Relaxed structures from a DFT study of the Si vacancy at the C core of the Lomer edge dislocation in SiC (F-43m)

They can include metastable forms and reference structures, such as a clean host or a free molecule. Learned potentials proposed many of the starting structures, and made any amorphous part.

The defect in the dipole's cell (C280Si279, charge +1, net moment 1 μB), relaxed in r2SCAN:
559
Lattice="15.3561 -15.482 -1.5404 15.3562 15.482 1.5401 0 0 12.3218" pbc="T T T"
Si 15.286 -13.818 -0.001
C 13.854 -12.655 -0.008
C 16.946 -12.724 -0.001
Si 15.74 -9.4 -0.003
Si 18.822 -9.441 0.002
Si 12.726 -9.326 -0.008
Si 9.727 -9.203 -0.01
C 14.264 -8.273 -0.005
C 17.304 -8.307 -0.001
C 20.426 -8.348 0.005
C 8.187 -8.199 -0.009
C 11.265 -8.211 -0.01
Si 6.647 -5.162 -0.006
Si 9.722 -5.16 -0.008
Si 12.728 -5.072 -0.006
Si 15.722 -4.991 -0.003
Si 18.809 -4.95 0.001
Si 21.96 -4.867 0.014
Si 25.113 -4.855 0.021
C 8.184 -4.177 -0.006
C 5.177 -4.06 -0.004
C 11.192 -4.059 -0.006
C 14.157 -3.907 -0.004
C 17.205 -3.863 -0.001
C 20.326 -3.79 0.003
C 23.54 -3.659 0.027
C 26.73 -3.744 0.035
Si 7.035 -1.037 -0.004
Si 9.335 -1.037 -0.004
Si 4.177 -0.675 -0.001
Si 12.195 -0.675 -0.002
Si 1.13 -0.58 0.001
Si 15.248 -0.581 0
Si 18.362 -0.515 0.003
Si 28.751 -0.512 -0.001
Si 21.588 -0.356 0.015
Si 25.584 -0.268 0.061
C 24.44 1.264 0.154
C 24.832 2.376 1.127
C 26.178 2.934 1.445
C 15.075 -14.9 1.541
Si 14.059 -11.572 1.533
Si 17.115 -11.632 1.539
C 18.752 -10.559 1.541
C 15.649 -10.496 1.535
C 12.639 -10.413 1.508
Si 8.186 -7.183 1.532
Si 11.267 -7.186 1.531
Si 14.278 -7.201 1.533
Si 17.316 -7.194 1.539
Si 20.429 -7.199 1.545
Si 23.539 -7.197 1.549
C 6.64 -6.179 1.534
C 9.731 -6.178 1.532
C 12.771 -6.121 1.533
C 15.777 -6.087 1.537
C 18.857 -6.075 1.542
C 21.983 -6.025 1.55
Si 8.184 -3.172 1.535
Si 5.249 -3.016 1.536
Si 11.119 -3.015 1.535
Si 14.031 -2.821 1.537
Si 17.08 -2.762 1.539
Si 20.231 -2.673 1.539
C 6.768 -2.047 1.536
C 9.599 -2.047 1.536
C 3.929 -1.757 1.539
C 12.439 -1.757 1.538
C 15.454 -1.67 1.54
C 18.542 -1.614 1.542
C 28.534 -1.594 1.547
C 21.741 -1.484 1.547
Si 6.229 1.439 1.54
Si 10.137 1.439 1.54
Si 3.037 1.6 1.54
Si 13.324 1.601 1.54
Si 16.417 1.664 1.541
Si 27.59 1.743 1.511
Si 19.449 1.757 1.542
Si 22.297 2.043 1.549
C 8.183 2.415 1.542
C 4.771 2.659 1.541
C 11.592 2.66 1.542
C 14.763 2.76 1.542
C 17.826 2.829 1.54
C 20.746 3.035 1.536
C 23.703 3.186 1.517
Si 6.619 5.951 1.545
Si 9.75 5.953 1.547
Si 12.9 6.046 1.546
Si 15.982 6.087 1.543
Si 18.997 6.155 1.541
Si 22.012 6.262 1.54
C 8.184 7.12 1.549
C 11.296 7.14 1.549
C 14.415 7.183 1.546
C 17.459 7.213 1.541
C 20.47 7.26 1.538
Si 18.997 10.407 1.538
Si 15.999 10.495 1.543
C 14.515 11.63 1.546
C 17.568 11.575 1.54
Si 26.818 -2.602 1.581
Si 23.519 -2.494 1.573
C 25.284 -1.33 1.617
Si 12.901 10.557 1.559
Si 26.427 4.055 3.041
Si 15.327 -13.817 3.082
C 16.972 -12.723 3.081
C 13.93 -12.647 3.081
Si 15.74 -9.401 3.076
Si 18.823 -9.441 3.081
Si 12.72 -9.339 3.059
Si 9.727 -9.214 3.066
C 14.26 -8.28 3.066
C 17.304 -8.307 3.079
C 20.426 -8.348 3.084
C 8.188 -8.205 3.066
C 11.264 -8.215 3.067
Si 6.647 -5.162 3.074
Si 9.722 -5.16 3.073
Si 12.728 -5.072 3.074
Si 15.721 -4.992 3.077
Si 18.807 -4.951 3.082
Si 21.956 -4.87 3.09
Si 25.114 -4.861 3.093
C 8.184 -4.176 3.075
C 5.177 -4.06 3.076
C 11.191 -4.059 3.075
C 14.156 -3.907 3.077
C 17.202 -3.862 3.08
C 20.324 -3.79 3.085
C 26.738 -3.76 3.095
C 23.536 -3.67 3.096
Si 7.035 -1.038 3.077
Si 9.332 -1.037 3.077
Si 4.179 -0.675 3.079
Si 12.187 -0.675 3.079
Si 1.134 -0.579 3.08
Si 15.227 -0.582 3.08
Si 18.301 -0.524 3.083
Si 28.757 -0.506 3.082
Si 21.428 -0.419 3.093
C 5.895 0.38 3.08
C 10.471 0.38 3.08
C 2.8 0.518 3.08
C 13.564 0.518 3.081
C 16.637 0.578 3.082
C 19.684 0.67 3.085
C 27.372 0.701 3.079
C 22.408 1.072 3.092
Si 8.184 3.583 3.083
Si 4.903 3.765 3.082
Si 11.464 3.766 3.083
Si 14.605 3.853 3.083
Si 17.659 3.916 3.081
Si 20.62 4.077 3.081
Si 23.594 4.232 3.056
C 6.592 4.789 3.084
C 9.775 4.79 3.085
C 12.969 4.927 3.084
C 16.068 4.993 3.082
C 19.067 5.095 3.078
C 22.054 5.213 3.054
C 25.073 5.263 3.064
Si 11.291 8.29 3.09
Si 14.402 8.297 3.086
Si 17.445 8.284 3.081
Si 20.463 8.288 3.076
C 12.858 9.422 3.091
C 15.944 9.401 3.083
C 18.957 9.357 3.078
C 9.737 9.464 3.094
Si 14.637 12.729 3.085
Si 17.692 12.661 3.08
C 16.268 13.815 3.081
Si 25.592 -0.188 3.211
C 15.072 -14.904 4.621
Si 14.081 -11.562 4.618
Si 17.127 -11.629 4.621
C 18.759 -10.557 4.622
C 15.664 -10.489 4.619
C 12.671 -10.388 4.603
Si 8.185 -7.188 4.607
Si 11.268 -7.19 4.607
Si 14.277 -7.203 4.609
Si 17.317 -7.194 4.619
Si 20.429 -7.199 4.625
Si 23.54 -7.198 4.629
C 6.641 -6.182 4.612
C 9.73 -6.181 4.61
C 12.771 -6.122 4.612
C 15.777 -6.088 4.615
C 18.858 -6.075 4.623
C 21.983 -6.026 4.629
Si 8.184 -3.173 4.615
Si 5.249 -3.017 4.617
Si 11.118 -3.016 4.616
Si 14.029 -2.822 4.618
Si 17.077 -2.764 4.623
Si 20.229 -2.679 4.633
Si 26.831 -2.644 4.634
Si 23.528 -2.522 4.635
C 6.768 -2.047 4.617
C 9.599 -2.047 4.617
C 3.93 -1.757 4.619
C 12.437 -1.757 4.618
C 15.451 -1.67 4.62
C 18.537 -1.616 4.624
C 28.533 -1.599 4.622
C 21.735 -1.492 4.636
Si 6.235 1.439 4.621
Si 10.134 1.44 4.621
Si 3.053 1.601 4.621
Si 13.318 1.602 4.622
Si 16.403 1.664 4.623
Si 19.418 1.757 4.627
Si 27.685 1.77 4.622
Si 24.882 1.929 4.589
Si 22.239 2.053 4.629
C 8.184 2.414 4.623
C 4.78 2.659 4.622
C 11.589 2.66 4.623
C 14.754 2.761 4.623
C 17.805 2.831 4.624
C 20.695 3.04 4.632
C 26.38 3.013 4.589
C 23.594 3.213 4.554
Si 6.619 5.951 4.625
Si 9.75 5.953 4.626
Si 12.9 6.046 4.625
Si 15.982 6.087 4.622
Si 18.998 6.153 4.617
Si 22.02 6.245 4.598
C 8.184 7.12 4.628
C 11.296 7.139 4.628
C 14.415 7.183 4.625
C 17.459 7.213 4.619
C 20.477 7.251 4.607
Si 18.998 10.407 4.617
Si 16 10.495 4.623
Si 12.905 10.551 4.628
C 14.516 11.629 4.625
C 17.568 11.574 4.62
C 25.318 -1.448 4.655
Si 12.736 -9.322 6.141
Si 9.726 -9.218 6.135
C 8.187 -8.207 6.144
C 11.265 -8.217 6.144
Si 26.476 4.08 6.129
Si 23.564 4.232 6.113
C 22.035 5.228 6.131
C 25.072 5.245 6.134
Si 20.465 8.282 6.148
Si 15.321 -13.818 6.16
C 13.919 -12.652 6.157
C 16.971 -12.723 6.16
Si 15.748 -9.396 6.157
Si 18.827 -9.439 6.163
C 14.272 -8.268 6.151
C 17.31 -8.303 6.161
C 20.429 -8.347 6.166
Si 6.648 -5.165 6.153
Si 9.721 -5.164 6.152
Si 12.728 -5.074 6.154
Si 15.72 -4.994 6.158
Si 18.808 -4.952 6.166
Si 21.958 -4.874 6.171
Si 25.118 -4.867 6.173
C 8.184 -4.179 6.155
C 5.178 -4.062 6.156
C 11.191 -4.061 6.155
C 14.156 -3.909 6.158
C 17.202 -3.865 6.163
C 20.325 -3.794 6.172
C 26.746 -3.774 6.175
C 23.538 -3.678 6.175
Si 7.036 -1.038 6.157
Si 9.334 -1.037 6.157
Si 4.179 -0.676 6.16
Si 12.191 -0.675 6.159
Si 1.131 -0.582 6.162
Si 15.239 -0.582 6.161
Si 18.339 -0.518 6.164
Si 28.74 -0.513 6.165
Si 21.526 -0.374 6.17
Si 25.537 -0.383 6.207
C 5.897 0.38 6.16
C 10.473 0.38 6.16
C 2.801 0.517 6.161
C 13.569 0.518 6.161
C 16.654 0.577 6.162
C 19.75 0.668 6.164
C 27.332 0.676 6.161
C 22.722 1.046 6.172
C 24.34 1.028 6.19
Si 8.185 3.583 6.164
Si 4.908 3.765 6.163
Si 11.463 3.767 6.164
Si 14.601 3.855 6.164
Si 17.65 3.919 6.163
Si 20.603 4.09 6.16
C 6.595 4.79 6.165
C 9.775 4.791 6.166
C 12.966 4.928 6.165
C 16.063 4.996 6.164
C 19.054 5.103 6.162
Si 11.292 8.289 6.169
Si 14.403 8.296 6.165
Si 17.445 8.283 6.16
C 12.86 9.421 6.167
C 15.945 9.401 6.162
C 18.959 9.354 6.154
C 9.739 9.462 6.171
Si 14.639 12.729 6.164
Si 17.693 12.66 6.16
C 16.27 13.815 6.161
C 15.071 -14.904 7.7
Si 14.081 -11.562 7.693
Si 17.127 -11.629 7.7
C 18.76 -10.557 7.702
C 15.665 -10.489 7.698
C 12.682 -10.373 7.684
Si 8.185 -7.19 7.687
Si 11.267 -7.191 7.687
Si 14.28 -7.2 7.694
Si 17.319 -7.193 7.703
Si 20.431 -7.199 7.708
Si 23.541 -7.197 7.711
C 6.641 -6.183 7.693
C 9.73 -6.183 7.691
C 12.771 -6.124 7.693
C 15.779 -6.086 7.7
C 18.86 -6.074 7.707
C 21.985 -6.025 7.712
Si 8.185 -3.174 7.695
Si 5.25 -3.018 7.697
Si 11.12 -3.016 7.696
Si 14.033 -2.822 7.698
Si 17.085 -2.761 7.702
Si 20.243 -2.668 7.71
Si 26.835 -2.662 7.722
Si 23.536 -2.533 7.721
C 6.769 -2.048 7.697
C 9.6 -2.048 7.697
C 3.93 -1.758 7.7
C 12.44 -1.758 7.699
C 15.457 -1.67 7.701
C 18.549 -1.613 7.704
C 28.532 -1.608 7.706
C 21.761 -1.481 7.713
C 25.319 -1.482 7.742
Si 6.236 1.439 7.701
Si 10.137 1.439 7.701
Si 3.052 1.6 7.701
Si 13.321 1.601 7.702
Si 16.41 1.663 7.702
Si 19.43 1.755 7.704
Si 27.658 1.758 7.695
Si 22.251 2.077 7.702
Si 24.835 2.08 7.698
C 8.185 2.414 7.703
C 4.78 2.659 7.702
C 11.591 2.66 7.703
C 14.758 2.76 7.703
C 17.811 2.829 7.702
C 20.7 3.039 7.703
C 26.387 3.04 7.679
C 23.546 3.307 7.68
Si 6.621 5.952 7.706
Si 9.75 5.954 7.707
Si 12.899 6.047 7.706
Si 15.98 6.088 7.704
Si 18.993 6.157 7.699
Si 22.01 6.254 7.676
C 8.185 7.122 7.709
C 11.296 7.141 7.709
C 14.414 7.185 7.706
C 17.456 7.215 7.702
C 20.47 7.257 7.688
Si 19 10.403 7.697
Si 12.909 10.544 7.71
Si 16.001 10.494 7.703
C 14.518 11.627 7.704
C 17.57 11.572 7.7
Si 15.322 -13.818 9.238
C 13.921 -12.651 9.235
C 16.969 -12.723 9.24
Si 15.744 -9.399 9.239
Si 18.825 -9.44 9.243
Si 12.732 -9.32 9.226
Si 9.725 -9.205 9.22
C 14.269 -8.27 9.237
C 17.307 -8.306 9.242
C 20.428 -8.347 9.247
C 8.185 -8.202 9.232
C 11.265 -8.213 9.231
Si 6.648 -5.164 9.234
Si 9.722 -5.163 9.232
Si 12.729 -5.073 9.234
Si 15.724 -4.991 9.24
Si 18.813 -4.947 9.247
C 8.185 -4.179 9.235
C 5.178 -4.061 9.237
C 11.192 -4.06 9.235
C 14.158 -3.908 9.238
C 17.207 -3.861 9.243
Si 7.036 -1.038 9.237
Si 9.335 -1.037 9.237
Si 4.179 -0.676 9.24
Si 12.193 -0.675 9.239
Si 1.131 -0.582 9.241
Si 15.244 -0.582 9.241
Si 18.347 -0.516 9.244
Si 28.741 -0.513 9.243
Si 21.541 -0.366 9.25
C 5.897 0.38 9.241
C 10.475 0.38 9.241
C 2.8 0.517 9.241
C 13.572 0.517 9.241
C 16.66 0.576 9.242
C 19.759 0.67 9.244
C 27.331 0.677 9.24
Si 8.186 3.583 9.245
Si 4.908 3.765 9.243
Si 11.464 3.767 9.245
Si 14.604 3.854 9.244
Si 17.654 3.917 9.243
Si 20.608 4.092 9.24
Si 26.49 4.109 9.203
Si 23.544 4.29 9.207
C 6.595 4.79 9.245
C 9.776 4.792 9.247
C 12.968 4.928 9.246
C 16.065 4.995 9.244
C 19.056 5.102 9.242
C 22.014 5.261 9.228
C 25.076 5.264 9.223
Si 14.403 8.297 9.248
Si 17.444 8.284 9.242
Si 20.464 8.282 9.233
C 15.945 9.401 9.244
C 18.959 9.354 9.238
Si 14.64 12.726 9.245
Si 17.694 12.658 9.241
C 16.27 13.812 9.242
Si 21.961 -4.87 9.255
Si 25.117 -4.865 9.26
C 20.333 -3.785 9.252
C 26.742 -3.768 9.271
C 23.541 -3.675 9.265
Si 25.546 -0.359 9.268
C 22.729 1.064 9.25
C 24.355 1.062 9.263
Si 11.293 8.29 9.252
C 12.86 9.422 9.253
C 9.74 9.462 9.256
Si 24.86 2.133 10.738
C 26.408 3.059 10.744
C 15.067 -14.902 10.78
Si 14.068 -11.568 10.775
Si 17.118 -11.631 10.781
C 18.754 -10.559 10.783
C 15.654 -10.493 10.779
C 12.667 -10.384 10.775
Si 8.185 -7.183 10.773
Si 11.268 -7.186 10.772
Si 14.279 -7.199 10.777
Si 17.318 -7.194 10.782
Si 20.43 -7.199 10.788
Si 23.541 -7.196 10.793
C 6.64 -6.18 10.775
C 9.73 -6.179 10.773
C 12.772 -6.121 10.775
C 15.779 -6.086 10.78
C 18.859 -6.075 10.784
C 21.985 -6.024 10.794
Si 8.185 -3.173 10.776
Si 5.25 -3.016 10.778
Si 11.12 -3.015 10.776
Si 14.035 -2.821 10.779
Si 17.089 -2.758 10.783
Si 20.248 -2.661 10.791
Si 26.825 -2.632 10.814
Si 23.536 -2.513 10.807
C 6.769 -2.047 10.777
C 9.601 -2.047 10.777
C 3.929 -1.758 10.78
C 12.441 -1.757 10.779
C 15.46 -1.669 10.781
C 18.555 -1.61 10.785
C 28.533 -1.603 10.787
C 21.772 -1.468 10.796
C 25.304 -1.41 10.843
Si 6.235 1.439 10.781
Si 10.138 1.439 10.782
Si 3.051 1.6 10.781
Si 13.325 1.6 10.782
Si 16.417 1.662 10.783
Si 19.443 1.754 10.784
Si 27.669 1.761 10.765
Si 22.271 2.083 10.787
C 8.185 2.414 10.784
C 4.779 2.659 10.782
C 11.593 2.66 10.784
C 14.762 2.759 10.783
C 17.82 2.827 10.783
C 20.714 3.039 10.785
C 23.551 3.33 10.756
Si 6.62 5.952 10.787
Si 9.75 5.954 10.789
Si 12.899 6.047 10.788
Si 15.98 6.088 10.785
Si 18.993 6.157 10.781
Si 22.007 6.263 10.772
C 8.185 7.122 10.791
C 11.296 7.141 10.791
C 14.414 7.186 10.788
C 17.456 7.215 10.783
C 20.467 7.26 10.781
Si 18.999 10.405 10.779
Si 12.907 10.548 10.798
Si 16.001 10.494 10.784
C 14.518 11.627 10.787
C 17.57 11.573 10.781
C 5.895 0.38 12.321
C 10.476 0.38 12.321
C 2.797 0.517 12.321
C 13.575 0.517 12.322
C 16.669 0.577 12.323
C 19.786 0.671 12.326
C 27.342 0.674 12.307
C 22.815 1.092 12.348
Si 8.185 3.583 12.325
Si 4.904 3.765 12.323
Si 11.465 3.767 12.325
Si 14.605 3.853 12.324
Si 17.657 3.916 12.322
Si 20.608 4.086 12.324
Si 26.473 4.111 12.265
Si 23.55 4.288 12.283
C 6.593 4.789 12.326
C 9.776 4.791 12.327
C 12.969 4.927 12.326
C 16.067 4.994 12.324
C 19.06 5.1 12.322
C 22.023 5.246 12.329
C 25.07 5.265 12.311
Si 11.291 8.291 12.334
Si 14.402 8.298 12.331
Si 17.444 8.284 12.323
Si 20.462 8.288 12.32
C 12.857 9.425 12.338
C 15.944 9.402 12.326
C 18.957 9.357 12.321
C 9.739 9.465 12.34
Si 14.639 12.727 12.325
Si 17.693 12.66 12.322
C 16.269 13.814 12.323
